Simulation summary

LDA run on CaMgAu2(11-20) (space group R-3m), 7.0 Å film finished: density of states N(E) averaged over approximately EF ± 0.2 eV = 0.402 states/eV per atom